Calculated properties

At the r2SCAN level, a tetragonal Al2GaInP4(1 0 0) slab (I-42m) (8.4 Å slab) shows an electron affinity of 4.3 eV.

At the PBEsol level, a monoclinic AlN4ScY2(0 1 0) slab (C2/m) (6.5 Å slab) (remark: doubtful: the cells may differ in a second way, such as a distortion that only some of them made, so their differences needn't come from the stated change) shows an electron affinity of 1.9 eV.

At the r2SCAN level, a rhombohedral F3Ir(11-20) slab (R-3c) (4.9 Å slab) shows an electron affinity of 6.1 eV.

At the PBEsol level, the (001) surface of CaPbO3 (Pnma) (5.7 Å film) shows an electron affinity of 4.3 eV.

At the PBEsol level, the (110) surface of Cs2RbAsF6 (Fm-3m) (13.3 Å film) shows an electron affinity of 1.2 eV.

According to N12-SX, an orthorhombic O3TiTl2(1 0 0) slab (Pnma) (18.9 Å slab) has an electron affinity of 2.2 eV.

At the LAK level, a monoclinic Li2O3Ta(0 1 0) slab (C2/m) (8.8 Å slab) shows an electron affinity of 2.5 eV.

According to LDA, a trigonal MgPbS3Sn(11-20) slab (P3m1) (9.9 Å slab) has an electron affinity of 4.0 eV.